Relaxed structures from a DFT study of Cl on S's site next to Re on Mo's site in MoS2 (P63/mmc); 2H polytype, at the measured lattice

They can include metastable forms, forms that only their symmetry keeps from distorting, and reference structures, such as a clean host or a free molecule. Many lattices were held, and may come from another functional. Learned potentials proposed many of the starting structures, and made any amorphous part.

A supercell with the defect (1 Cl, 39 Mo, 1 Re and 79 S atoms), relaxed in r2SCAN:
120
Lattice="12.676 0 0 1.5845 -2.7444 -12.324 1.5845 13.7222 0" pbc="T T T"
S 3.23 9.115 -10.881
S 12.612 9.114 -10.881
S 3.145 -1.802 -10.767
S 6.337 -1.821 -10.78
S 9.529 -1.803 -10.767
S 4.754 0.905 -10.792
S 7.92 0.905 -10.79
S 11.09 0.881 -10.771
S 14.258 0.881 -10.772
S 3.172 3.649 -10.814
S 6.339 3.649 -10.805
S 12.67 3.643 -10.812
S 9.502 3.652 -10.808
S 4.771 6.389 -10.828
S 7.92 6.402 -10.813
S 11.072 6.387 -10.828
S 14.259 6.383 -10.841
S 6.345 9.158 -10.805
S 9.497 9.156 -10.805
S 12.674 -1.85 -10.727
Re 14.258 9.935 -9.466
Mo 4.754 4.576 -9.259
Mo 7.92 4.576 -9.254
Mo 11.089 4.574 -9.258
Mo 14.259 4.57 -9.269
Mo 3.178 7.311 -9.296
Mo 6.337 7.318 -9.26
Mo 9.505 7.317 -9.26
Mo 12.664 7.311 -9.296
Mo 4.748 10.06 -9.258
Mo 11.093 10.059 -9.258
Mo 1.568 -0.91 -9.172
Mo 4.748 -0.911 -9.221
Mo 7.925 -0.911 -9.221
Mo 11.105 -0.91 -9.171
Mo 3.175 1.837 -9.243
Mo 6.337 1.829 -9.239
Mo 9.498 1.837 -9.24
Mo 12.673 1.833 -9.236
Mo 7.921 10.062 -9.24
S 3.093 9.187 -7.781
S 12.749 9.187 -7.781
S 4.753 0.926 -7.676
S 7.919 0.925 -7.675
S 1.604 0.964 -7.678
S 11.069 0.962 -7.676
S 3.168 3.678 -7.702
S 6.335 3.669 -7.695
S 9.503 3.675 -7.695
S 12.677 3.675 -7.698
S 4.742 6.416 -7.71
S 7.92 6.407 -7.702
S 11.1 6.414 -7.71
S 14.259 6.414 -7.737
S 6.326 9.142 -7.697
S 9.516 9.141 -7.697
S 4.759 11.873 -7.668
S 7.921 11.888 -7.675
S 11.083 11.872 -7.668
Cl 12.676 -1.509 -7.336
S 1.593 -0.913 -4.616
S 4.753 -0.915 -4.629
S 7.924 -0.916 -4.629
S 11.084 -0.914 -4.615
S 3.169 1.828 -4.629
S 6.338 1.827 -4.631
S 9.508 1.828 -4.63
S 12.676 1.826 -4.628
S 1.585 4.571 -4.636
S 4.754 4.572 -4.636
S 7.923 4.571 -4.636
S 11.093 4.571 -4.635
S 3.169 7.32 -4.64
S 6.338 7.318 -4.64
S 9.508 7.317 -4.64
S 12.677 7.319 -4.64
S 4.752 10.065 -4.635
S 7.923 10.064 -4.636
S 11.094 10.065 -4.634
S 14.261 10.067 -4.631
Mo 1.586 0.917 -3.071
Mo 4.754 0.915 -3.074
Mo 7.923 0.915 -3.075
Mo 11.091 0.916 -3.07
Mo 3.17 3.66 -3.078
Mo 6.339 3.659 -3.079
Mo 9.508 3.659 -3.078
Mo 12.676 3.659 -3.077
Mo 1.585 6.403 -3.084
Mo 4.754 6.403 -3.084
Mo 7.923 6.403 -3.084
Mo 11.092 6.403 -3.084
Mo 3.17 9.148 -3.08
Mo 6.339 9.147 -3.083
Mo 9.507 9.146 -3.083
Mo 12.677 9.146 -3.081
Mo 4.757 11.891 -3.07
Mo 7.923 11.892 -3.077
Mo 11.089 11.89 -3.068
Mo 14.261 11.894 -3.07
S 3.171 1.833 -1.519
S 6.339 1.832 -1.521
S 9.506 1.832 -1.519
S 12.676 1.832 -1.517
S 1.585 4.576 -1.525
S 4.755 4.576 -1.526
S 7.923 4.576 -1.525
S 11.092 4.576 -1.525
S 3.17 7.316 -1.529
S 6.339 7.317 -1.529
S 9.507 7.316 -1.53
S 12.677 7.316 -1.529
S 1.585 10.058 -1.524
S 4.756 10.057 -1.524
S 7.923 10.059 -1.527
S 11.091 10.055 -1.524
S 3.172 12.809 -1.516
S 6.341 12.808 -1.518
S 9.503 12.809 -1.52
S 12.675 12.808 -1.513
